DFT results

Compound, Theory, Lowest zone-center optical phonon frequency (negative if imaginary) [cm-1], Directionally averaged lattice thermal conductivity κ_L at 300 K [W/(m·K)], Basal-plane (⊥ c) lattice thermal conductivity at T = 300 K [W/(m·K)], "κ_L,c(300 K) [W/(m·K)]", Orientation-averaged phonon thermal conductivity at 300 K for isotopically pure material [W/(m·K)], expt.
zinc(II) oxide, PBEsol, 94.79, 46.75, 44.39, 51.47, 51.99, "thermal conductivity 54 W/(m K) (hexagonal, 300 K, mean over crystal axes), thermal conductivity 60 W/(m K) (wurtzite, in the basal plane), thermal conductivity 54 W/(m K) (single crystal, along c, 300 K)"